Calculated properties

Formula & Space group & System & Functional & Result & measured \\
\hline
(SCl₂F)(AsF₆) & P2₁ & - & r2SCAN+D4 & calculated minimum direct band gap 4.85 eV & - \\
LiGaH₄ & Cc & spin polarization neglected & r2SCAN & calculated minimum direct band gap 6.18 eV & - \\
AlB₄O₆N & P6₃mc & - & HSE06 & calculated minimum direct band gap 9.74 eV & - \\
Li₅AuAs₂ & Pmma & - & HSE06 & calculated minimum direct band gap 1.11 eV & - \\
K₂PtTe₂ & Immm & - & PBE & calculated minimum direct band gap 1.27 eV & - \\
Cs2KTl2F5 & P42/m & - & HSE06 & calculated minimum direct band gap 4.84 eV & - \\
Ba₂BiOsO₆ & R-3 & - & r2SCAN & calculated minimum direct band gap 1.43 eV & - \\
Te₂Cl & C2/m & - & HSEsol & calculated minimum direct band gap 0.93 eV; calculated E_g (with SOC) 0.75 eV; theoretical density 5.06 g/cm3; energy relative to the most stable decomposition products 24 meV atom⁻¹ & Te2Cl (Pnma): density 5.08 g/cm³ (single crystal, X-ray density, X-ray diffraction) \\
OsSbTe & P2₁/c & - & HSE06 & calculated minimum direct band gap 1.80 eV & - \\
ZrCl₂ & Pmmn & - & r2SCAN+D4 & calculated minimum direct band gap 0.46 eV & - \\
RbLuSe₂ & R-3m & - & HSE06 & calculated minimum direct band gap 3.60 eV & - \\
Li₂CrH₄ & I4/mmm & - & HSE06 & calculated minimum direct band gap 2.75 eV & - \\
Lu₃CuO₅ & R3m & - & HSE06 & calculated minimum direct band gap 4.26 eV & - \\
Ba₂IrH₅ & Cc & - & HSE06 & calculated minimum direct band gap 1.11 eV & - \\
NaNi2SbO6 & C2/m & - & r2SCAN+U & calculated minimum direct band gap 0.72 eV & - \\
NaFeO₂ & Pna2₁ & - & HSE06 & calculated minimum direct band gap 4.69 eV; theoretical density 3.38 g/cm3 & density 3.36 g/cm³ (β, orthorhombic, calculated from X-ray cell) \\
AgAlSnS₄ & Imma & - & HSE06 & calculated minimum direct band gap 1.46 eV & - \\
Li₃ZnAlS₄ & P2₁ & - & r2SCANh & calculated minimum direct band gap 4.87 eV; theoretical density 2.41 g/cm3 & - \\
KTaS₃ & Pnma & - & HSE06 & calculated minimum direct band gap 1.72 eV & - \\
RbFeF5 & P4/m & - & r2SCAN+U & calculated minimum direct band gap 1.64 eV & - \\
cubic Li₃Bi & - & - & HSE06 & calculated minimum direct band gap 1.66 eV; theoretical density 5.16 g/cm3 & density 4.98 g/cm³ (cubic) \\
K₃Mo₂Cl₉ & P6₃/m & - & r2SCAN+U+rVV10 & calculated minimum direct band gap 3.60 eV & - \\
Na2Li4CoO4 & P42/nmc & - & r2SCAN & calculated minimum direct band gap 1.60 eV & - \\
NaBaAlP₂ & Cmme & - & HSEsol & calculated minimum direct band gap 2.09 eV; theoretical density 3.45 g/cm3; energy relative to the most stable decomposition products 22 meV atom⁻¹ & - \\
NiGa₄SiS₄ & I-4 & - & r2SCAN & calculated minimum direct band gap 0.53 eV & - \\
NaNbS₂ & P6₃/mmc & - & HSE06 & calculated minimum direct band gap 1.75 eV & - \\
LuOCl & R-3m & - & r2SCAN+rVV10 & calculated minimum direct band gap 5.31 eV & - \\
KTlSe₂ & I-42d & - & r2SCAN & calculated minimum direct band gap 0.95 eV & - \\
CsPbO(CO₃) & Cm & - & r2SCAN & calculated minimum direct band gap 2.17 eV & - \\
Cs₂BaCl₄ & I-42d & - & HSE06 & calculated minimum direct band gap 6.47 eV & - \\
BaHfF₆ & P2₁2₁2 & - & HSE06 & calculated minimum direct band gap 6.96 eV & - \\
Mg₃(BO₃)I₃ & P-1 & - & PBE & calculated minimum direct band gap 3.35 eV & - \\